SevenNet-0 (machine-learned potential) gives Ac4Cd4AsP3O4 in #107 a bulk modulus B0 of 77 GPa. rev-vdW-DF2 gives a nanosheet of 2H-VS2 (3 layers) an electronic DOS in a window of about ±0.2 eV centered on the Fermi energy of 0.505 states/eV per atom, a spin polarization near the Fermi level of -29.44 % and a maximum local spin moment of 0.757 Bohr magnetons. r2SCAN predicts that substitutional aluminum on the tin site (AlSn) in Cu2CdSnS3Se in #8 (1 in 4) has a substitution energy of -1.67 eV. PET-OMat-S (machine-learned potential) predicts that the tantalum molybdenum carbide TaMo2C in #194 has a heat of formation of -0.06 eV/atom. HSE06 predicts that Zn substituting for Cd in Cs2CdS2 in Ibam (1 in 6) has a calculated largest Eg near the Fermi energy of 3.299 eV and a calculated occupied-unoccupied gap of 3.299 eV. HSE06 predicts that the strontium calcium lutetium arsenide Sr3Ca5LuAs6 in #12 (far pair) (remark: doubtful: it includes the strain energy of another functional's geometry) has a pair interaction energy (negative = attractive) of -0.062 eV. rMS-RPBEl predicts that Si substituting for As (site 2 of 4) in In6NPAs4 in Pm (1 in 8) (remark: doubtful: it includes the strain energy of another functional's geometry) has a substitution energy of 1.62 eV. r2SCAN gives substitutional tantalum on the zirconium site (TaZr) in ordered Zr0.5Ti0.5MoC2 in #2 (1 in 4) an electronic DOS in a window of about ±0.4 eV centered on the Fermi energy of 0.303 states/eV per atom.